{"compound": "Rh2Pd3", "space_group": "I4/mmm", "system": "on the lattice of Rh2Ni3", "method": "r2SCAN", "remark": "doubtful: the cells may be in different spin or electronic states, so their differences needn't come from the stated change", "density of states within about 0.2 eV of the Fermi energy [states/eV per atom]": 1.319}
{"compound": "Hf4NO", "space_group": "Cmmm", "method": "rev-vdW-DF2", "density of states within about 0.2 eV of the Fermi energy [states/eV per atom]": 0.401}
{"compound": "Ag3As", "space_group": "Pmmn", "method": "r2SCAN", "density of states within about 0.2 eV of the Fermi energy [states/eV per atom]": 0.200}
{"compound": "Al3Ni2", "space_group": "Immm", "system": "-2% (100) biaxial strain", "method": "LDA", "density of states within about 0.2 eV of the Fermi energy [states/eV per atom]": 0.413}
{"compound": "Pt2Ti3W", "space_group": "P4/mmm", "method": "r2SCAN", "density of states within about 0.2 eV of the Fermi energy [states/eV per atom]": 0.837, "polarization-averaged intraband plasma energy [eV]": 4.635, "ab-plane unscreened plasma frequency [eV]": 4.965, "ħω_p,c [eV]": 3.890, "direction-averaged ρλ [10⁻¹⁶ Ω m²]": 9.729, "ρ_0λ within the basal plane [10⁻¹⁶ Ω m²]": 8.295}
{"compound": "Ge2IrPd", "space_group": "Pmc21", "method": "PBEsol", "density of states within about 0.2 eV of the Fermi energy [states/eV per atom]": 0.185, "arithmetic mean of the Voigt and Reuss shear moduli [GPa]": 77.26, "aggregate Young's modulus Y (VRH) [GPa]": 201.1, "Voigt-Reuss-Hill Poisson ratio ν_VRH": 0.301, "longitudinal sound velocity v_l (polycrystalline) [km/s]": 4.797, "shear sound speed (polycrystalline) [km/s]": 2.557}
{"compound": "Sb2SnTi6", "space_group": "P-62m", "method": "HSE06", "density of states within about 0.2 eV of the Fermi energy [states/eV per atom]": 0.335}
{"compound": "Sc3Pt2Zn", "space_group": "P4/mmm", "method": "HSE06", "remark": "doubtful", "density of states within about 0.2 eV of the Fermi energy [states/eV per atom]": 0.375}
{"compound": "CuInNbNi", "space_group": "F-43m", "method": "HSE06", "density of states within about 0.2 eV of the Fermi energy [states/eV per atom]": 0.417, "avg. Fermi velocity v_F [10⁵ m/s]": 5.123, "arithmetic mean of the Voigt and Reuss shear moduli [GPa]": 60.29, "aggregate Young's modulus Y (VRH) [GPa]": 161.2, "C11 [GPa]": 206.6, "C12 [GPa]": 143.5}
{"compound": "Pb2SiGe3", "space_group": "Cm", "system": "at 4 GPa", "method": "LDA", "density of states within about 0.2 eV of the Fermi energy [states/eV per atom]": 0.042}
{"compound": "FeSi2", "space_group": "P4/mmm", "system": "-2.4% biaxial strain in the (001) plane", "method": "PBEsol", "density of states within about 0.2 eV of the Fermi energy [states/eV per atom]": 0.366, "avg. Fermi velocity v_F [10⁵ m/s]": 2.798, "E(ε) − E(0) [meV/atom]": 18.90, "mean in-plane stress (negative in compression) [GPa]": -10.76}
{"compound": "PtAu2", "space_group": "P-3m1", "method": "HISS+SOC", "density of states within about 0.2 eV of the Fermi energy [states/eV per atom]": 0.311, "avg. Fermi velocity v_F [10⁵ m/s]": 10.19}
{"compound": "Mo4NbPt2Rh", "space_group": "P-4m2", "method": "HISS", "density of states within about 0.2 eV of the Fermi energy [states/eV per atom]": 0.286}
{"compound": "β-SiZr", "space_group": "Cmcm", "system": "+3% (010) biaxial strain", "method": "OFR2", "density of states within about 0.2 eV of the Fermi energy [states/eV per atom]": 0.336, "E(ε) − E(0) [meV/atom]": 29.70, "mean in-plane stress (negative in compression) [GPa]": 8.584}
{"compound": "Cd2Cs", "space_group": "Imma", "method": "HSEsol+SOC", "density of states within about 0.2 eV of the Fermi energy [states/eV per atom]": 0.595}
{"compound": "orthorhombic CuO2Sr", "system": "-2% (010) biaxial strain", "method": "optPBE-vdW", "remark": "doubtful: a missing or small moment may come from starting with too little spin, or none", "density of states within about 0.2 eV of the Fermi energy [states/eV per atom]": 0.186}